DFT results

Q: What does DD-PBE0 on HSE06 geometries give for a Zn interstitial defect in diamond-cubic germanium (No. 227) (at the measured lattice, charge +1, spin 1/2, about Td symmetry, nucleus: Ge with 4 Ge at 2.44 to 2.45 Å, 10.11 Å from the atom with the most spin, mean of 12 alike) (remark: probably depends on the cell's size; the isotropic part lacks core polarization)?
A: The isotropic ⁷³Ge hyperfine constant is -3.24 MHz and the anisotropic ⁷³Ge hyperfine coupling constant b (A∥ = a + 2b) is -0.12 MHz.

Task: estimate the HSE06 result for Cu on Zn's site next to Na on Zn's site in wurtzite ZnO (P63mc) (charge -1, spin 1/2, about Cs symmetry, nucleus: Cu with 4 O at 1.86 to 2.00 Å, part of the defect and with the most spin) (remark: not checked against measurements).
Answer: e²Qq/h for ⁶³Cu 120 MHz and electric field gradient asymmetry parameter 0.84

Q: What does LAK on r2SCAN geometries give for an O atom (bonded to 3 In and 1 Zn; 3.00 Å from the defect) at an O vacancy with one H 2.6 Å away (charge -1; as H on metal; the missing O was bonded to 3 In and 1 Zn; the metals nearest to the vacant site are In at 1.8 Å, Zn at 2.3 Å, In at 2.3 Å, In at 2.6 Å and Zn at 2.8 Å) in In-Ga-Zn oxide (amorphous, 2:1:3 metal atomic ratio) (remark: such values missed their lab check; a learned potential made the glass; it may ionize in a larger cell; metals trap two of the electrons, and in HSE06 such forms are almost never as stable as charge +1)?
A: The electric quadrupole coupling constant C_Q of the O-17 nucleus is -2.48 MHz.

Q: What does harmonic transition-state theory on optB88-vdW//rev-vdW-DF2 give for the reaction AlCpCl2* → AlCl2* + (Cp)* on Al-terminated NiAl(100) (remark: the same calculation in rev-vdW-DF2 missed its lab check on barriers; an adsorbate's ring lies on the surface, and has nearly left its metal)?
A: The log10 of the forward rate coefficient in s⁻¹ at 200 °C is 11.5, the log10 of the forward rate coefficient in s⁻¹ at 300 °C is 11.9 and the log10 of the forward rate coefficient in s⁻¹ at 400 °C is 12.1.